Calculated properties

α-cristobalite SiO2(101) with 4.9 single silanols per nm², reaction O-H* + MoOCl4 → O-MoOCl3* + HCl, 1.63 nm² cell, gas at 10 Pa
functional: transition-state theory on rev-vdW-DF2//r2SCAN+rVV10
remark: this method missed its lab check on sticking probabilities; a lower path may exist
base-10 logarithm of the per-site net rate in s⁻¹ at 150 °C, assuming no competing reactions: 0.3
base-10 logarithm of the per-site net rate in s⁻¹ at 250 °C, assuming no competing reactions: 0.1
base-10 logarithm of the per-site net rate in s⁻¹ at 350 °C, assuming no competing reactions: 0.0
base-10 logarithm of the per-site net rate in s⁻¹ at 450 °C, assuming no competing reactions: 0.0

low-density a-InGaZnO4 (ρ = 4.75 g/cm³), Zn atom (bonded to 4 O at 1.89 to 2.08 Å), defect-free quenched configuration #7
functional: r2SCAN meta-GGA
remark: such values missed their lab check; a learned potential made the glass
⁶⁷Zn C_Q: 23.9 MHz
asymmetry parameter η of the electric field gradient tensor: 0.70